DFT results

Formula & Space group & System & Theory & Result \\
\hline
Hf2OCl5 & I4/mmm & -1% biaxial strain in the (001) plane & r2SCAN & volume 27 Å³ per atom \\
Cl₆LaLi₂Rb & R3̄ & - & SevenNet-l3i5 (machine-learned potential) & lowest optical phonon at the zone centre (negative if imaginary) 45.61 cm⁻¹ \\